| Crystal | Case | Functional | Principal ¹³C hyperfine value (smallest in size) [MHz] | Principal ¹³C hyperfine value (middle in size) [MHz] | Principal ¹³C hyperfine value (largest in size) [MHz] | Core-polarization part of the isotropic ¹³C hyperfine coupling [MHz] |
|---|---|---|---|---|---|---|
| diamond (C) | substitutional gold atom, charge -1, spin 1, about C3v symmetry, nucleus: C with 3 C at 1.47 to 1.50 Å and 1 Au at 1.91 Å, 1.91 Å from the atom with the most spin, mean of 3 alike | HSE06 | 4.04 | 5.74 | 62.7 | -24.1 |